Simulation summary

revPBE predicts that a (010) slab of AuAg (No. 59) (12.1 Å film) has a DOS within ~0.2 eV of EF of 0.317 states/eV per atom. r2SCAN+rVV10 gives a (110) slab of WGeSi (No. 63) (12.1 Å film) a DOS within ~0.2 eV of EF of 0.377 states/eV per atom. revPBE predicts that a (112̄0) slab of layered LiMoO₂ (No. 166) (8.3 Å film) has a DOS within ~0.2 eV of EF of 0.316 states/eV per atom. GGA-PBE gives the (010) surface of PdAuSn8 (C222) (5.8 Å film) (remark: doubtful) a DOS within ~0.2 eV of EF of 0.205 states/eV per atom. r²SCAN gives a (100)-oriented film of IrCo₂Ni (about 10 Å thick ({100} on the underlying tetragonal axes), with Al for the outermost Co) a DOS within ~0.2 eV of EF of 0.925 states/eV per atom, a spin polarisation near the Fermi level of -49.14 % and a largest atomic spin magnetic moment of 2.013 μ_B. GGA-PBE predicts that the (110) surface of Co2PtAl (Pmmm) (6.4 Å film) has a DOS within ~0.2 eV of EF of 1.240 states/eV per atom, a spin polarisation near the Fermi level of -64.72 % and a largest atomic spin magnetic moment of 1.484 μ_B. GGA-PBEsol predicts that LiIr (No. 187) has a DOS within ~0.2 eV of EF of 0.634 states/eV per atom. r²SCAN predicts that the (11-20) surface of NiAuSn2 (P-3m1) (8.4 Å film) has a DOS within ~0.2 eV of EF of 0.681 states/eV per atom. GGA-PBEsol gives the (010) surface of Ta2WMoSi8 (Cmm2) (12.0 Å film) a DOS within ~0.2 eV of EF of 0.462 states/eV per atom. r²SCAN gives a (110) slab of Heusler VMn₂Al (4.1 Å film) (remark: doubtful) a DOS within ~0.2 eV of EF of 0.530 states/eV per atom, a spin polarisation near the Fermi level of -25.62 % and a largest atomic spin magnetic moment of 3.091 μ_B. r²SCAN predicts that a (100) slab of Ag₂NiSn (No. 129) (6.3 Å film) has a DOS within ~0.2 eV of EF of 0.595 states/eV per atom. revPBE predicts that a (001) slab of CoPdSi₂ (No. 4) (13.8 Å film) has a DOS within ~0.2 eV of EF of 0.445 states/eV per atom. PBE+D3(BJ) predicts that a 2D slab of CoSe (No. 129) (1 layer) (remark: doubtful: the average over energy may be far from the value at the Fermi level itself, and can even change the other way) has a DOS within ~0.2 eV of EF of 1.178 states/eV per atom. DFT-LDA predicts that a (112̄0) slab of NiZnSn₂ (No. 164) (6.2 Å film) has a DOS within ~0.2 eV of EF of 0.591 states/eV per atom. PBE+D3 gives a (100) slab of CrB-type SrSi (7.2 Å film) a DOS within ~0.2 eV of EF of 0.764 states/eV per atom. vdW-DF predicts that a (112̄0) slab of ordered Hf₀.₂₅Zr₀.₇₅N (No. 187) (4.7 Å film) has a DOS within ~0.2 eV of EF of 0.635 states/eV per atom. r2SCAN+rVV10 gives the (001) surface of WGe2 (I4/mmm) (12.3 Å film) a DOS within ~0.2 eV of EF of 0.607 states/eV per atom. GGA-PBE gives LaYAl6 (P-6m2) a DOS within ~0.2 eV of EF of 0.333 states/eV per atom. GGA-PBE predicts that a (110) slab of CoNiSi₄ (No. 12) (10.8 Å film) has a DOS within ~0.2 eV of EF of 0.420 states/eV per atom. vdW-DF-C09 predicts that a (100) slab of γ''-NbNi₃ (7.2 Å film) has a DOS within ~0.2 eV of EF of 0.988 states/eV per atom. GGA-PBE gives the (110) surface of Fe (Fm-3m) (4.8 Å film) (remark: doubtful) a DOS within ~0.2 eV of EF of 1.917 states/eV per atom. GGA-PBE gives a (100) slab of BaCuNiAs₂ (No. 119) (8.4 Å film) a DOS within ~0.2 eV of EF of 0.744 states/eV per atom. GGA-PBEsol predicts that a (100) slab of WMo₂ (No. 69) (6.3 Å film) has a DOS within ~0.2 eV of EF of 1.231 states/eV per atom. r2SCAN+rVV10 predicts that a (100) slab of TiNb₂Al₉ (No. 12) (20.4 Å film) has a DOS within ~0.2 eV of EF of 0.397 states/eV per atom. GGA-PBEsol gives a (110) slab of CsCl-type AuMg (9.2 Å film) a DOS within ~0.2 eV of EF of 0.318 states/eV per atom. DFT-LDA gives the (001) surface of Ni3Zn2Sn2 (C2/m) (4.7 Å film) a DOS within ~0.2 eV of EF of 0.814 states/eV per atom. GGA-PBEsol predicts that a (112̄0) slab of NiAs-type NiTe (4.0 Å film) has a DOS within ~0.2 eV of EF of 1.183 states/eV per atom. GGA-PBE gives a (100) slab of MnP-type NiGe (10.7 Å film) a DOS within ~0.2 eV of EF of 0.459 states/eV per atom. GGA-PBE gives a (100)-oriented film of BaAl₄ (about 9 Å thick, with In for the outermost Al) a DOS within ~0.2 eV of EF of 0.446 states/eV per atom. r²SCAN predicts that Co₂ZrSi₂ (No. 139) has a DOS within ~0.2 eV of EF of 0.433 states/eV per atom. PW91 predicts that a (001) slab of tetragonal WSi₂ (11.8 Å film) has a DOS within ~0.2 eV of EF of 0.507 states/eV per atom. MS2 gives a (101̄0) slab of MnNiTe₂ (No. 164) (13.9 Å film) (remark: doubtful) a DOS within ~0.2 eV of EF of 0.359 states/eV per atom, a spin polarisation near the Fermi level of 34.24 % and a largest atomic spin magnetic moment of 3.827 μ_B.